Computed values

r2SCAN+rVV10 run on SrB₂O₃(OH)₂ (space group P2₁/c) finished: net magnetization = 0.00 Bohr magnetons per atom